Simulation summary

1. Ir₈Pt₃Hg₃CdGa₃Al₆ (Pmm2): r²SCAN D_calc 14.63 g/cm3, cohesive energy Ec 5.11 eV atom⁻¹, density of states at the Fermi level 0.228 per eV per atom
2. CsCa₂Cl₅ (Cmmm): r2SCAN+rVV10 D_calc 2.70 g/cm3, decomposition energy (negative if stable) 32 meV per atom, cohesive energy Ec 4.17 eV atom⁻¹
3. In₈As₇PS₃₂ (P4̄): r2SCAN+rVV10 D_calc 3.44 g/cm3, decomposition energy (negative if stable) 74 meV per atom, cohesive energy Ec 3.34 eV atom⁻¹
4. GaB₆ (C2/m): r²SCAN D_calc 3.57 g/cm3, decomposition energy (negative if stable) 70 meV per atom, cohesive energy Ec 5.64 eV atom⁻¹, density of states at the Fermi level 0.06 per eV per atom